rev-vdW-DF2//r²SCAN+rVV10 gives SiMe3(OMe) adsorbed on amorphous SiO2 with 2.1 OSiMe3 and 2.1 OH per nm² (molecular adsorption, coverage 0.69 nm⁻²) (remark: not checked against measurements; one small patch, and a learned potential made the glass) an adsorption energy E_ads (negative = exothermic) of -0.76 eV.

RPBE on rescaled rev-vdW-DF2 geometries predicts that subsurface interstitial C under the Si-terminated PtSi(011) surface (axes b < a < c, 1.3 C atoms/nm², most stable site 2.37 to 4.73 Å deep) (remark: the same calculation in rev-vdW-DF2 missed its lab check on pure metals) has a reaction energy for CH4(g) → C(absorbed) + 2 H2(g) (negative if exothermic) of 4.56 eV and an energy relative to adsorbed C of 0.99 eV.

r²SCAN-D4//ωB97X-D3(BJ) gives the reactant complex of the gas-phase ligand exchange Cu(acac)2 + AlH3 → CuH(acac) + AlH2(acac) (doublet; acac: acetylacetonate) (remark: not checked against measurements) an enthalpy at 298 K with respect to the infinitely separated reactants of -112.2 kJ/mol.

optB88-vdW gives hcp Co a percentage deviation of the relaxed volume from the rev-vdW-DF2 result of 1.4 %.